Calculated properties

Calculations on interstitial O near the interface of amorphous HfO2 on amorphous InGaZn4O7 (0.5 Å into the amorphous InGaZn4O7 from interface 1, bonded to 2 O at charge +2, bonded to 2 Hf + 1 Zn at charge -2) with TASK (remark: one site in one model; a metastable level in HSE06; the glass itself may hold the carrier; its depth differs with its charge; the same calculation in HSE06 missed its lab check) yield a trap energy E_T − E_V for the +2/+1 transition, with respect to the a-InGaZn4O7 valence band of 0.50 eV. With HISS, we obtain for C replacing O near the interface of an amorphous Al2O3 layer on amorphous InGaZn4O7 (6.6 Å into the a-InGaZn4O7 from interface 1) (remark: one site in one model; the glass itself may hold the carrier; includes a wider rearrangement of the stack; the same calculation in HSE06 missed its lab check) a trap energy E_T − E_V for the +2/-2 transition, with respect to the a-InGaZn4O7 valence band of 3.18 eV.